crystal, symmetry, system, functional, theoretical band gap E_g [eV]
orthorhombic BrGePPb, Pmn21, -2% biaxial strain parallel to (010), HSE06@PBE, 0.6
trigonal HfN3Nb2, P-3m1, -, PBE+rVV10L, 0.0
Al2SeS, R3m, at 1.5 GPa, PBE+D3(BJ), 1.1
HfSeTe, -, "ultrathin sheet, in-plane strain: +1.2%, biaxial", HSE06, 0.4